First-principles data

Task: estimate the r2SCAN+rVV10 result for the reaction AlCH3(g) → AlCH3* (adsorption of a growth species) on H-covered (000-1) surface of InN (H on three top atoms in four, 1.30 nm² cell) (remark: not checked against measurements; a bond of the slab itself opens).
Answer: adsorption energy (negative if bound) -2.62 eV

Task: estimate the HSE06 ΔSCF on r2SCAN+rVV10 geometries result for a surface As atom (bonded to 2 Ga and As; 0.2 Å below the adsorbate-free surface's top heavy atom) beside reacted SiMe3(NMe2) (turned into C5H16NSi (with H from the slab, with no bond to the surface)) on GaAs(100)-(2×2), ending in As dimers with one H each (coverage 0.78 per nm²) (remark: its lab check passed, but had no case like this; other products may be lower).
Answer: core-level As 3d5/2 binding-energy shift (relative to the substrate's own line) -0.23 eV